Simulation summary

With r²SCAN, we obtain for B2InIrO6 in R-3 a crystallographic density Dx of 7.14 g/cc, an energy relative to the most stable decomposition products of 67 meV/atom and an E_coh per atom of 5.82 eV per atom.
With vdW-DF3-opt2, we obtain for STaW in P4/nmm a crystallographic density Dx of 13.45 g/cc, an energy relative to the most stable decomposition products of 211 meV/atom and a density of states at the Fermi level of 0.68 per eV per atom.